{"compound": "Ba3In2Pt4", "space_group": "C2/m, monoclinic", "method": "r2SCAN", "interband ε2 at 3 eV": 12, "interband ε2 at 5 eV": 4.8}
{"compound": "AlCo4Y", "space_group": "P-6m2, hexagonal", "method": "r2SCAN", "interband ε2 at 0.5 eV": 96, "interband ε2 at 0.75 eV": 66, "interband ε2 at 1 eV": 51, "interband ε2 at 1.25 eV": 30, "interband ε2 at 1.5 eV": 27, "interband ε2 at 2 eV": 18}
{"compound": "Au2Ba2In", "space_group": "C2/c, monoclinic", "method": "r2SCAN", "interband ε2 at 0.5 eV": 67, "interband ε2 at 0.75 eV": 44, "interband ε2 at 1 eV": 36, "interband ε2 at 1.25 eV": 27, "interband ε2 at 1.5 eV": 22, "interband ε2 at 2 eV": 13}
{"compound": "La2Ni5Zn2", "space_group": "R-3m, rhombohedral", "method": "r2SCAN", "interband ε2 at 3 eV": 14, "interband ε2 at 5 eV": 6.8}
{"compound": "Pt3Rh2", "space_group": "I4/mmm, tetragonal", "method": "r2SCAN", "interband ε2 at 3 eV": 13, "interband ε2 at 5 eV": 4.4}
{"compound": "PPdSr", "space_group": "P213, cubic", "method": "r2SCAN", "interband ε2 at 3 eV": 9.8, "interband ε2 at 5 eV": 4.9}
{"compound": "CaIr2SiZn", "space_group": "P4/nmm, tetragonal", "method": "r2SCAN", "interband ε2 at 3 eV": 13, "interband ε2 at 5 eV": 6.7}
{"compound": "Al7Cu2Zr3", "space_group": "R-3m, rhombohedral", "method": "r2SCAN", "interband ε2 at 0.5 eV": 49, "interband ε2 at 0.75 eV": 41, "interband ε2 at 1 eV": 41, "interband ε2 at 1.25 eV": 40, "interband ε2 at 1.5 eV": 32, "interband ε2 at 2 eV": 26}
{"compound": "La3Ge4", "space_group": "Cmcm", "method": "r2SCAN", "interband ε2 at 0.5 eV": 25, "interband ε2 at 0.75 eV": 26, "interband ε2 at 1 eV": 30, "interband ε2 at 1.25 eV": 27, "interband ε2 at 1.5 eV": 26, "interband ε2 at 2 eV": 23}
{"compound": "AuCuO2", "space_group": "C2/m, monoclinic", "method": "r2SCAN", "interband ε2 at 0.5 eV": 40, "interband ε2 at 0.75 eV": 15, "interband ε2 at 1 eV": 11, "interband ε2 at 1.25 eV": 12, "interband ε2 at 1.5 eV": 13, "interband ε2 at 2 eV": 8.0}
{"compound": "SrNiZn2", "space_group": "R-3m", "method": "r2SCAN", "interband ε2 at 0.5 eV": 40, "interband ε2 at 0.75 eV": 41, "interband ε2 at 1 eV": 16, "interband ε2 at 1.25 eV": 13, "interband ε2 at 1.5 eV": 14, "interband ε2 at 2 eV": 11}
{"compound": "CrCu2Rh5", "space_group": "I4/mmm, tetragonal", "method": "r2SCAN", "interband ε2 at 3 eV": 17, "interband ε2 at 5 eV": 5.0}
{"compound": "AgBPt3", "space_group": "C2/m, monoclinic", "method": "r2SCAN", "interband ε2 at 0.5 eV": 55, "interband ε2 at 0.75 eV": 51, "interband ε2 at 1 eV": 44, "interband ε2 at 1.25 eV": 31, "interband ε2 at 1.5 eV": 20, "interband ε2 at 2 eV": 16}
{"compound": "LiRh2Ga", "space_group": "Fm-3m", "method": "r2SCAN", "interband ε2 at 3 eV": 12, "interband ε2 at 5 eV": 5.9}
{"compound": "Sc2Mo4Al3C3", "space_group": "Cmcm", "method": "r2SCAN", "interband ε2 at 0.5 eV": 90, "interband ε2 at 0.75 eV": 54, "interband ε2 at 1 eV": 37, "interband ε2 at 1.25 eV": 31, "interband ε2 at 1.5 eV": 24, "interband ε2 at 2 eV": 19}
{"compound": "BaCu2In", "space_group": "P63/mmc", "method": "r2SCAN", "interband ε2 at 3 eV": 5.0, "interband ε2 at 5 eV": 4.1}
{"compound": "B4Ir2Rh3Y2", "space_group": "Fmmm, orthorhombic", "method": "r2SCAN", "interband ε2 at 3 eV": 9.9, "interband ε2 at 5 eV": 9.6}
{"compound": "Ga3La2Pt4Y", "space_group": "P-4m2, tetragonal", "method": "r2SCAN", "interband ε2 at 0.5 eV": 62, "interband ε2 at 0.75 eV": 44, "interband ε2 at 1 eV": 27, "interband ε2 at 1.25 eV": 30, "interband ε2 at 1.5 eV": 17, "interband ε2 at 2 eV": 14}
{"compound": "Mg4PdPtSi2", "space_group": "P-6m2, hexagonal", "method": "r2SCAN", "interband ε2 at 0.5 eV": 17, "interband ε2 at 0.75 eV": 11, "interband ε2 at 1 eV": 6.1, "interband ε2 at 1.25 eV": 6.4, "interband ε2 at 1.5 eV": 9.9, "interband ε2 at 2 eV": 20}
{"compound": "BiCCa2La", "space_group": "P4/mmm, tetragonal", "method": "r2SCAN+rVV10", "interband ε2 at 3 eV": 13, "interband ε2 at 5 eV": 6.3}
{"compound": "As4Rh4Sc3", "space_group": "Immm, orthorhombic", "method": "r2SCAN", "interband ε2 at 0.5 eV": 36, "interband ε2 at 0.75 eV": 25, "interband ε2 at 1 eV": 22, "interband ε2 at 1.25 eV": 20, "interband ε2 at 1.5 eV": 17, "interband ε2 at 2 eV": 22}
{"compound": "Y3NbPd12", "space_group": "P4/mmm", "method": "r2SCAN", "interband ε2 at 0.5 eV": 18, "interband ε2 at 0.75 eV": 14, "interband ε2 at 1 eV": 16, "interband ε2 at 1.25 eV": 17, "interband ε2 at 1.5 eV": 24, "interband ε2 at 2 eV": 26}
{"compound": "SrRh2Zn2", "space_group": "I4/mmm", "method": "r2SCAN", "interband ε2 at 3 eV": 12, "interband ε2 at 5 eV": 4.5}
{"compound": "Hf2MgZr2", "space_group": "C2/c, monoclinic", "method": "r2SCAN", "interband ε2 at 3 eV": 16, "interband ε2 at 5 eV": 6.1}